CdS (F-43m, #216), under uniaxial tension along [111], all other stress components relaxed by DFT (r2SCAN) => stiffness of the softest long-wavelength acoustic wave (at 15% tensile strain) 5.8 GPa
Ru (P6_3/mmc, #194), shear plane (0001), shear direction [2-1-10], remaining stresses zero by DFT (r2SCAN) => stiffness of the softest long-wavelength acoustic wave (at 7% shear strain) 149.4 GPa
BAs (F-43m, #216), [111] compression with full transverse and shear relaxation by DFT (r2SCAN) => stiffness of the softest long-wavelength acoustic wave (at 22% compressive strain) 13.5 GPa
W (Pm-3n, #223), A15, [100](011) shear, all other σ_ij = 0 by DFT (r2SCAN) => stiffness of the softest long-wavelength acoustic wave (at 24.5% shear strain) 11.9 GPa